Calculated properties

r²SCAN run on amorphous In-Zn oxide (In:Zn = 1:5), O atom (bonded to 4 Zn; 2.49 Å from the defect) at an O vacancy (charge +2; the missing O was bonded to 1 In and 3 Zn; nearest metals Zn at 2.2 Å, In at 2.3 Å, Zn at 2.3 Å, Zn at 2.5 Å and Zn at 3.3 Å) (remark: such values missed their lab check; a learned potential made the glass) finished: NQCC C_Q for ¹⁷O = 1.44 MHz, quadrupolar asymmetry = 0.58
LAK on r2SCAN geometries run on amorphous InZnO_x (In/Zn = 1/1), O atom (bonded to 2 In and 2 Zn; 2.86 Å from the defect) at interstitial H (charge -1; as H on metal; nearest metals In at 1.8 Å, Zn at 2.6 Å, In at 3.1 Å, Zn at 3.1 Å and Zn at 3.1 Å) (remark: such values missed their lab check; a learned potential made the glass; usually not the lowest form at this charge) finished: NQCC C_Q for ¹⁷O = -2.65 MHz